Computed values

bond-breaking step N₂O* → NO* + N* on chlorine-precovered ruthenium (0001), 5.9 Cl nm⁻², 1.02 nm² of surface per periodic cell
functional: optB88-vdW//rev-vdW-DF2
remark: not checked against measurements
ΔE_rxn (species adsorbed separately): -1.95 eV

gas-phase reaction Hf(NEtMe)(OMe)3 → HfH(OMe)3 + MeN=CHMe
functional: PBE0-D3(BJ)
remark: not checked against measurements; the saddle lies below the separated products
one-step entropy change on activation at 298 K and 1 bar: -16 J/(mol K)

α-Al2O3 (R-3c), Mg on Al's site next to Y on Al's site, charge 0, spin 1/2, about C1 symmetry, nucleus: Al with 6 O at 1.85 to 1.98 Å, 1.87 Å from the atom with the most spin
functional: HSE
remark: the isotropic part lacks core polarization
aluminum-27 A-tensor principal value closest to zero: -14.2 MHz
principal ²⁷Al hyperfine coupling of second-largest magnitude: -16.4 MHz
²⁷Al principal hyperfine constant A_ii (largest in magnitude): -17.1 MHz

zinc-blende ZnS (F-43m), interstitial C
functional: HSE
remark: a lower state may be missing; this method missed its lab check on levels
FWHM at 300 K of the luminescence from electron capture by a centre of charge +1: 0.47 eV